Simulation summary

Q: What does r2SCAN+rVV10 give for the ZrCl4 adsorption complex on an isolated two-dimensional WSe2 single layer (molecular adsorbate, areal density 0.66 nm⁻²)?
A: The shortest nonbonded distance from adsorbate Zr to surface Se is 3.89 Å and the largest change in Zr-Cl bond length on adsorption is 0.005 Å.